DFT results

[AMSET without the carriers' screening of phonons (r2SCAN's bands fitted to HSE06's, with spin-orbit coupling)] Be5Te3Se2 (C2, no. 5), temperature: 600, bands: hse06, carriers: holes, doping: 19: hole mobility at 600 K (AMSET) = 68 cm2/V·s, AMSET-calculated p-type mobility at 600 K along the axis with the second-highest mobility = 65 cm2/V·s, Fröhlich scattering fraction for holes in the impurity-free crystal at 600 K = 88 %, intrinsic hole–polar-phonon scattering rate at 600 K = 39.8 per ps, AMSET-calculated mobility at 600 K for a hole concentration of 10¹⁹ cm⁻³ = 39 cm2/V·s, hole conductivity σp from AMSET (10¹⁹ holes/cm³, 600 K) = 63 S/cm
[AMSET without the carriers' screening of phonons (r2SCAN's bands fitted to HSE06's, with spin-orbit coupling)] magnesium indium telluride MgIn2Te4 (I-4, no. 82): hole mobility at 600 K (AMSET) = 20 cm2/V·s, p-type PF_max (AMSET, 600 K) = 11.9 μW/(cm K²), Seebeck coefficient calculated with AMSET at 600 K and a hole concentration of 10¹⁹ cm⁻³ = 398 μV/K, peak p-type ZT at 600 K with an assumed lattice thermal conductivity = 0.51, AMSET-calculated p-type mobility at 600 K along the axis with the second-highest mobility = 19 cm2/V·s, intrinsic hole–polar-phonon scattering rate at 600 K = 117.1 per ps
[AMSET without the carriers' screening of phonons (r2SCAN's bands fitted to HSE06's, with spin-orbit coupling)] ZnAl2Se2S2 (C2): hole mobility at 600 K (AMSET) = 5 cm2/V·s, p-type PF_max (AMSET, 600 K) = 9.4 μW/(cm K²), Seebeck coefficient calculated with AMSET at 600 K and a hole concentration of 10¹⁹ cm⁻³ = 517 μV/K, peak p-type ZT at 600 K with an assumed lattice thermal conductivity = 0.45, AMSET-calculated p-type mobility at 600 K along the axis with the second-highest mobility = 2 cm2/V·s, intrinsic hole–polar-phonon scattering rate at 600 K = 295.9 per ps
[AMSET without the carriers' screening of phonons (r2SCAN's bands fitted to HSE06's, with spin-orbit coupling)] potassium platinum oxide K2PtO2 (Immm, no. 71): hole mobility at 600 K (AMSET) = 1 cm2/V·s, p-type PF_max (AMSET, 600 K) = 3.4 μW/(cm K²), Seebeck coefficient calculated with AMSET at 600 K and a hole concentration of 10¹⁹ cm⁻³ = 537 μV/K, peak p-type ZT at 600 K with an assumed lattice thermal conductivity = 0.18, AMSET-calculated p-type mobility at 600 K along the axis with the second-highest mobility = 1 cm2/V·s, intrinsic hole–polar-phonon scattering rate at 600 K = 748.9 per ps
[AMSET without the carriers' screening of phonons (r2SCAN's bands fitted to HSE06's, with spin-orbit coupling)] gallium aluminum nitride GaAl2N3 (Cm, no. 8): hole mobility at 600 K (AMSET) = 7 cm2/V·s, p-type PF_max (AMSET, 600 K) = 9.7 μW/(cm K²), Seebeck coefficient calculated with AMSET at 600 K and a hole concentration of 10¹⁹ cm⁻³ = 502 μV/K, peak p-type ZT at 600 K with an assumed lattice thermal conductivity = 0.46, AMSET-calculated p-type mobility at 600 K along the axis with the second-highest mobility = 7 cm2/V·s, intrinsic hole–polar-phonon scattering rate at 600 K = 106.9 per ps
[AMSET without the carriers' screening of phonons (r2SCAN's bands fitted to HSE06's, with spin-orbit coupling)] calcium tin selenide Ca3SnSe4 (R-3m, no. 166), temperature: 600, bands: hse06, carriers: holes, doping: 19: hole mobility at 600 K (AMSET) = 3 cm2/V·s, AMSET-calculated p-type mobility at 600 K along the axis with the second-highest mobility = 2 cm2/V·s, Fröhlich scattering fraction for holes in the impurity-free crystal at 600 K = 99 %, intrinsic hole–polar-phonon scattering rate at 600 K = 543.2 per ps, AMSET-calculated mobility at 600 K for a hole concentration of 10¹⁹ cm⁻³ = 3 cm2/V·s, hole conductivity σp from AMSET (10¹⁹ holes/cm³, 600 K) = 5 S/cm
[AMSET without the carriers' screening of phonons (r2SCAN's bands fitted to HSE06's, with spin-orbit coupling)] indium telluride In4Te3 (Pnnm, no. 58): hole mobility at 600 K (AMSET) = 73 cm2/V·s, p-type PF_max (AMSET, 600 K) = 4.9 μW/(cm K²), Seebeck coefficient calculated with AMSET at 600 K and a hole concentration of 10¹⁹ cm⁻³ = 217 μV/K, peak p-type ZT at 600 K with an assumed lattice thermal conductivity = 0.26, AMSET-calculated p-type mobility at 600 K along the axis with the second-highest mobility = 47 cm2/V·s, intrinsic hole–polar-phonon scattering rate at 600 K = 83.1 per ps
[AMSET without the carriers' screening of phonons (r2SCAN's bands fitted to HSE06's, with spin-orbit coupling)] strontium tantalum oxide SrTa8O14 (Pbam, no. 55): hole mobility at 600 K (AMSET) = 0.0 cm2/V·s, p-type PF_max (AMSET, 600 K) = 1.2 μW/(cm K²), Seebeck coefficient calculated with AMSET at 600 K and a hole concentration of 10¹⁹ cm⁻³ = 552 μV/K, peak p-type ZT at 600 K with an assumed lattice thermal conductivity = 0.07, AMSET-calculated p-type mobility at 600 K along the axis with the second-highest mobility = 0.0 cm2/V·s, intrinsic hole–polar-phonon scattering rate at 600 K = 465.9 per ps
[AMSET without the carriers' screening of phonons (r2SCAN's bands fitted to HSE06's, with spin-orbit coupling)] potassium germanide KGe (I4_1/acd, no. 142): hole mobility at 600 K (AMSET) = 4 cm2/V·s, p-type PF_max (AMSET, 600 K) = 1.4 μW/(cm K²), Seebeck coefficient calculated with AMSET at 600 K and a hole concentration of 10¹⁹ cm⁻³ = 367 μV/K, peak p-type ZT at 600 K with an assumed lattice thermal conductivity = 0.08, AMSET-calculated p-type mobility at 600 K along the axis with the second-highest mobility = 4 cm2/V·s, intrinsic hole–polar-phonon scattering rate at 600 K = 343.8 per ps
[AMSET, without screening, in r2SCAN with spin-orbit coupling] copper beryllium tin telluride Cu2BeSnTe4 (I-4, no. 82), temperature: 600, carriers: holes, doping: 19: hole mobility at 600 K (AMSET) = 128 cm2/V·s, Seebeck coefficient calculated with AMSET at 600 K and a hole concentration of 10¹⁹ cm⁻³ = 76 μV/K, p-type PF_max (AMSET, 600 K) = 36.6 μW/(cm K²)
[AMSET without the carriers' screening of phonons (r2SCAN's bands fitted to HSE06's, with spin-orbit coupling)] SnCd2SiAs4 (I-4, no. 82): hole mobility at 600 K (AMSET) = 70 cm2/V·s, p-type PF_max (AMSET, 600 K) = 34.2 μW/(cm K²), Seebeck coefficient calculated with AMSET at 600 K and a hole concentration of 10¹⁹ cm⁻³ = 390 μV/K, peak p-type ZT at 600 K with an assumed lattice thermal conductivity = 1.04, AMSET-calculated p-type mobility at 600 K along the axis with the second-highest mobility = 66 cm2/V·s, intrinsic hole–polar-phonon scattering rate at 600 K = 43.2 per ps
[AMSET without the carriers' screening of phonons (r2SCAN's bands fitted to HSE06's, with spin-orbit coupling)] Ag2Ga2TeS3 (C2): hole mobility at 600 K (AMSET) = 5 cm2/V·s, p-type PF_max (AMSET, 600 K) = 4.8 μW/(cm K²), Seebeck coefficient calculated with AMSET at 600 K and a hole concentration of 10¹⁹ cm⁻³ = 452 μV/K, peak p-type ZT at 600 K with an assumed lattice thermal conductivity = 0.24, AMSET-calculated p-type mobility at 600 K along the axis with the second-highest mobility = 4 cm2/V·s, intrinsic hole–polar-phonon scattering rate at 600 K = 203.1 per ps
[AMSET without the carriers' screening of phonons (r2SCAN's bands fitted to HSE06's, with spin-orbit coupling)] monoclinic Cu2SiS3: hole mobility at 600 K (AMSET) = 16 cm2/V·s, p-type PF_max (AMSET, 600 K) = 20.7 μW/(cm K²), Seebeck coefficient calculated with AMSET at 600 K and a hole concentration of 10¹⁹ cm⁻³ = 507 μV/K, peak p-type ZT at 600 K with an assumed lattice thermal conductivity = 0.79, AMSET-calculated p-type mobility at 600 K along the axis with the second-highest mobility = 9 cm2/V·s, intrinsic hole–polar-phonon scattering rate at 600 K = 78.3 per ps
[AMSET without the carriers' screening of phonons (r2SCAN's bands fitted to HSE06's, with spin-orbit coupling)] Sn2P2Se6 (Pc, no. 7): hole mobility at 600 K (AMSET) = 4 cm2/V·s, p-type PF_max (AMSET, 600 K) = 3.7 μW/(cm K²), Seebeck coefficient calculated with AMSET at 600 K and a hole concentration of 10¹⁹ cm⁻³ = 436 μV/K, peak p-type ZT at 600 K with an assumed lattice thermal conductivity = 0.20, AMSET-calculated p-type mobility at 600 K along the axis with the second-highest mobility = 3 cm2/V·s, intrinsic hole–polar-phonon scattering rate at 600 K = 384.4 per ps
[AMSET without the carriers' screening of phonons (r2SCAN's bands fitted to HSE06's, with spin-orbit coupling)] Ca3Si2P4 (P21/c): hole mobility at 600 K (AMSET) = 18 cm2/V·s, p-type PF_max (AMSET, 600 K) = 4.4 μW/(cm K²), Seebeck coefficient calculated with AMSET at 600 K and a hole concentration of 10¹⁹ cm⁻³ = 327 μV/K, peak p-type ZT at 600 K with an assumed lattice thermal conductivity = 0.23, AMSET-calculated p-type mobility at 600 K along the axis with the second-highest mobility = 18 cm2/V·s, intrinsic hole–polar-phonon scattering rate at 600 K = 127.1 per ps
[AMSET without the carriers' screening of phonons (r2SCAN's bands fitted to HSE06's, with spin-orbit coupling)] stannite ZnCu2SiS4 (I-42m, no. 121): hole mobility at 600 K (AMSET) = 12 cm2/V·s, p-type PF_max (AMSET, 600 K) = 17.1 μW/(cm K²), Seebeck coefficient calculated with AMSET at 600 K and a hole concentration of 10¹⁹ cm⁻³ = 470 μV/K, peak p-type ZT at 600 K with an assumed lattice thermal conductivity = 0.57, AMSET-calculated p-type mobility at 600 K along the axis with the second-highest mobility = 12 cm2/V·s, intrinsic hole–polar-phonon scattering rate at 600 K = 133.9 per ps
[AMSET without the carriers' screening of phonons (r2SCAN's bands fitted to HSE06's, with spin-orbit coupling)] cubic antiperovskite BiCa3N: hole mobility at 600 K (AMSET) = 106 cm2/V·s, p-type PF_max (AMSET, 600 K) = 6.7 μW/(cm K²), Seebeck coefficient calculated with AMSET at 600 K and a hole concentration of 10¹⁹ cm⁻³ = 208 μV/K, peak p-type ZT at 600 K with an assumed lattice thermal conductivity = 0.32, AMSET-calculated p-type mobility at 600 K along the axis with the second-highest mobility = 106 cm2/V·s, intrinsic hole–polar-phonon scattering rate at 600 K = 88.4 per ps
[AMSET without the carriers' screening of phonons (r2SCAN's bands fitted to HSE06's, with spin-orbit coupling)] Sn2P2S6 (P2_1/c, no. 14): hole mobility at 600 K (AMSET) = 4 cm2/V·s, p-type PF_max (AMSET, 600 K) = 4.1 μW/(cm K²), Seebeck coefficient calculated with AMSET at 600 K and a hole concentration of 10¹⁹ cm⁻³ = 444 μV/K, peak p-type ZT at 600 K with an assumed lattice thermal conductivity = 0.22, AMSET-calculated p-type mobility at 600 K along the axis with the second-highest mobility = 3 cm2/V·s, intrinsic hole–polar-phonon scattering rate at 600 K = 491.2 per ps
[AMSET without the carriers' screening of phonons (r2SCAN's bands fitted to HSE06's, with spin-orbit coupling)] Cu2Al2TeS3 (C2): hole mobility at 600 K (AMSET) = 11 cm2/V·s, p-type PF_max (AMSET, 600 K) = 15.6 μW/(cm K²), Seebeck coefficient calculated with AMSET at 600 K and a hole concentration of 10¹⁹ cm⁻³ = 509 μV/K, peak p-type ZT at 600 K with an assumed lattice thermal conductivity = 0.65, AMSET-calculated p-type mobility at 600 K along the axis with the second-highest mobility = 11 cm2/V·s, intrinsic hole–polar-phonon scattering rate at 600 K = 118.4 per ps
[AMSET without the carriers' screening of phonons (r2SCAN's bands fitted to HSE06's, with spin-orbit coupling)] 3C-GaP: hole mobility at 600 K (AMSET) = 81 cm2/V·s, p-type PF_max (AMSET, 600 K) = 51.1 μW/(cm K²), Seebeck coefficient calculated with AMSET at 600 K and a hole concentration of 10¹⁹ cm⁻³ = 426 μV/K, peak p-type ZT at 600 K with an assumed lattice thermal conductivity = 1.28, AMSET-calculated p-type mobility at 600 K along the axis with the second-highest mobility = 81 cm2/V·s, intrinsic hole–polar-phonon scattering rate at 600 K = 38.9 per ps
[AMSET without the carriers' screening of phonons (r2SCAN's bands fitted to HSE06's, with spin-orbit coupling)] CdCuAgSiTe4 (I-4, no. 82): hole mobility at 600 K (AMSET) = 62 cm2/V·s, p-type PF_max (AMSET, 600 K) = 19.9 μW/(cm K²), Seebeck coefficient calculated with AMSET at 600 K and a hole concentration of 10¹⁹ cm⁻³ = 354 μV/K, peak p-type ZT at 600 K with an assumed lattice thermal conductivity = 0.74, AMSET-calculated p-type mobility at 600 K along the axis with the second-highest mobility = 58 cm2/V·s, intrinsic hole–polar-phonon scattering rate at 600 K = 51.7 per ps
[AMSET without the carriers' screening of phonons (r2SCAN's bands fitted to HSE06's, with spin-orbit coupling)] potassium mercury tin selenide K2HgSnSe4 (I-42m, no. 121): hole mobility at 600 K (AMSET) = 2 cm2/V·s, p-type PF_max (AMSET, 600 K) = 3.3 μW/(cm K²), Seebeck coefficient calculated with AMSET at 600 K and a hole concentration of 10¹⁹ cm⁻³ = 484 μV/K, peak p-type ZT at 600 K with an assumed lattice thermal conductivity = 0.18, AMSET-calculated p-type mobility at 600 K along the axis with the second-highest mobility = 2 cm2/V·s, intrinsic hole–polar-phonon scattering rate at 600 K = 484.6 per ps
[AMSET without the carriers' screening of phonons (r2SCAN's bands fitted to HSE06's, with spin-orbit coupling)] AlSe (P63/mmc): hole mobility at 600 K (AMSET) = 24 cm2/V·s, p-type PF_max (AMSET, 600 K) = 7.6 μW/(cm K²), Seebeck coefficient calculated with AMSET at 600 K and a hole concentration of 10¹⁹ cm⁻³ = 375 μV/K, peak p-type ZT at 600 K with an assumed lattice thermal conductivity = 0.38, AMSET-calculated p-type mobility at 600 K along the axis with the second-highest mobility = 7 cm2/V·s, intrinsic hole–polar-phonon scattering rate at 600 K = 112.4 per ps
[AMSET without the carriers' screening of phonons (r2SCAN's bands fitted to HSE06's, with spin-orbit coupling)] Sc2GeTe4 (C2/m, no. 12), temperature: 600, bands: hse06, carriers: holes, doping: 19: hole mobility at 600 K (AMSET) = 18 cm2/V·s, AMSET-calculated p-type mobility at 600 K along the axis with the second-highest mobility = 17 cm2/V·s, Fröhlich scattering fraction for holes in the impurity-free crystal at 600 K = 97 %, intrinsic hole–polar-phonon scattering rate at 600 K = 164.5 per ps, AMSET-calculated mobility at 600 K for a hole concentration of 10¹⁹ cm⁻³ = 17 cm2/V·s, hole conductivity σp from AMSET (10¹⁹ holes/cm³, 600 K) = 27 S/cm
[AMSET without the carriers' screening of phonons (r2SCAN's bands fitted to HSE06's, with spin-orbit coupling)] copper indium tin sulfide CuInSnS4 (Imma, no. 74): hole mobility at 600 K (AMSET) = 7 cm2/V·s, p-type PF_max (AMSET, 600 K) = 23.7 μW/(cm K²), Seebeck coefficient calculated with AMSET at 600 K and a hole concentration of 10¹⁹ cm⁻³ = 572 μV/K, peak p-type ZT at 600 K with an assumed lattice thermal conductivity = 1.00, AMSET-calculated p-type mobility at 600 K along the axis with the second-highest mobility = 7 cm2/V·s, intrinsic hole–polar-phonon scattering rate at 600 K = 189.4 per ps
[AMSET without the carriers' screening of phonons (r2SCAN's bands fitted to HSE06's, with spin-orbit coupling)] gallium aluminum nitride GaAlN2 (P3m1, no. 156): hole mobility at 600 K (AMSET) = 9 cm2/V·s, p-type PF_max (AMSET, 600 K) = 10.6 μW/(cm K²), Seebeck coefficient calculated with AMSET at 600 K and a hole concentration of 10¹⁹ cm⁻³ = 472 μV/K, peak p-type ZT at 600 K with an assumed lattice thermal conductivity = 0.45, AMSET-calculated p-type mobility at 600 K along the axis with the second-highest mobility = 11 cm2/V·s, intrinsic hole–polar-phonon scattering rate at 600 K = 100.7 per ps
[AMSET without the carriers' screening of phonons (r2SCAN's bands fitted to HSE06's, with spin-orbit coupling)] In2Sb4S9 (P-3c1, no. 165): hole mobility at 600 K (AMSET) = 15 cm2/V·s, p-type PF_max (AMSET, 600 K) = 4.6 μW/(cm K²), Seebeck coefficient calculated with AMSET at 600 K and a hole concentration of 10¹⁹ cm⁻³ = 314 μV/K, peak p-type ZT at 600 K with an assumed lattice thermal conductivity = 0.23, AMSET-calculated p-type mobility at 600 K along the axis with the second-highest mobility = 11 cm2/V·s, intrinsic hole–polar-phonon scattering rate at 600 K = 180.2 per ps
[AMSET without the carriers' screening of phonons (r2SCAN's bands fitted to HSE06's, with spin-orbit coupling)] BaTe3 (P-421m): hole mobility at 600 K (AMSET) = 4 cm2/V·s, p-type PF_max (AMSET, 600 K) = 13.7 μW/(cm K²), Seebeck coefficient calculated with AMSET at 600 K and a hole concentration of 10¹⁹ cm⁻³ = 554 μV/K, peak p-type ZT at 600 K with an assumed lattice thermal conductivity = 0.62, AMSET-calculated p-type mobility at 600 K along the axis with the second-highest mobility = 4 cm2/V·s, intrinsic hole–polar-phonon scattering rate at 600 K = 277.8 per ps
[AMSET without the carriers' screening of phonons (r2SCAN's bands fitted to HSE06's, with spin-orbit coupling)] Si3As4 (P-43m, no. 215): hole mobility at 600 K (AMSET) = 112 cm2/V·s, p-type PF_max (AMSET, 600 K) = 135.7 μW/(cm K²), Seebeck coefficient calculated with AMSET at 600 K and a hole concentration of 10¹⁹ cm⁻³ = 515 μV/K, peak p-type ZT at 600 K with an assumed lattice thermal conductivity = 2.88, AMSET-calculated p-type mobility at 600 K along the axis with the second-highest mobility = 112 cm2/V·s, intrinsic hole–polar-phonon scattering rate at 600 K = 14.3 per ps
[AMSET without the carriers' screening of phonons (r2SCAN's bands fitted to HSE06's, with spin-orbit coupling)] zinc indium tin phosphide ZnIn2SnP4 (I-42m, no. 121): hole mobility at 600 K (AMSET) = 64 cm2/V·s, p-type PF_max (AMSET, 600 K) = 44.1 μW/(cm K²), Seebeck coefficient calculated with AMSET at 600 K and a hole concentration of 10¹⁹ cm⁻³ = 418 μV/K, peak p-type ZT at 600 K with an assumed lattice thermal conductivity = 1.14, AMSET-calculated p-type mobility at 600 K along the axis with the second-highest mobility = 64 cm2/V·s, intrinsic hole–polar-phonon scattering rate at 600 K = 47.7 per ps
[AMSET without the carriers' screening of phonons (r2SCAN's bands fitted to HSE06's, with spin-orbit coupling)] barium niobium oxide BaNb8O14 (Pbam, no. 55): hole mobility at 600 K (AMSET) = 1 cm2/V·s, p-type PF_max (AMSET, 600 K) = 3.2 μW/(cm K²), Seebeck coefficient calculated with AMSET at 600 K and a hole concentration of 10¹⁹ cm⁻³ = 561 μV/K, peak p-type ZT at 600 K with an assumed lattice thermal conductivity = 0.19, AMSET-calculated p-type mobility at 600 K along the axis with the second-highest mobility = 1 cm2/V·s, intrinsic hole–polar-phonon scattering rate at 600 K = 193.1 per ps
[AMSET without the carriers' screening of phonons (r2SCAN's bands fitted to HSE06's, with spin-orbit coupling)] In2Te2S (Imm2, no. 44): hole mobility at 600 K (AMSET) = 14 cm2/V·s, p-type PF_max (AMSET, 600 K) = 8.1 μW/(cm K²), Seebeck coefficient calculated with AMSET at 600 K and a hole concentration of 10¹⁹ cm⁻³ = 352 μV/K, peak p-type ZT at 600 K with an assumed lattice thermal conductivity = 0.31, AMSET-calculated p-type mobility at 600 K along the axis with the second-highest mobility = 9 cm2/V·s, intrinsic hole–polar-phonon scattering rate at 600 K = 181.5 per ps